When Na$_{4}$NiSb$_{2}$O$_{8}$ (P2$_{1}$/c, no. 14) is calculated with r2SCAN+U, the ρ is 3.64 g/cm^3 and the decomposition energy (negative if stable) is 202 meV/atom.

When Zr$_{2}$Al$_{3}$C$_{4}$ (P6$_{3}$/mmc, no. 194) is calculated with r2SCAN meta-GGA, the total magnetic moment per atom is 0.00 μB per atom.

When MoSi2-type OsAl$_{2}$ is calculated with a fit to the RPA's screening (on r2SCAN's bands), the screening parameter is 1.41 Å⁻¹.

When KFeF4 (Cmcm) (element: Fe) is calculated with r2SCAN+U+V, the average linear-response Hubbard U (r2SCAN) is 4.28 eV and the average metal–ligand intersite Hubbard V from linear response (r2SCAN) is 1.13 eV.

We ran derived from AMSET without the carriers' screening of phonons (r2SCAN's bands fitted to HSE06's, with spin-orbit coupling), and from the phonons' Boltzmann equation (r2SCAN) on AgMg$_{2}$GaSe$_{4}$ (I-42m, no. 121) and found that its dimensionless figure of merit at 600 K, optimised over electron concentration, with the phonon thermal conductivity scaled from 300 K is 0.1882.

When Sc2SbTe (R-3m) is calculated with r2SCAN+rVV10, the K$_{0}$ is 70 GPa.

When SrZnO$_{2}$ (Pnma, no. 62) is calculated with r2SCAN+rVV10, the K$_{0}$ is 106 GPa.

We ran r2SCAN+rVV10, with independent particles on Cu2ZnSnTe3Se (Cm) and found that its k (film, λ = 365 nm) is 1.38 and its film n at 365 nm is 3.42.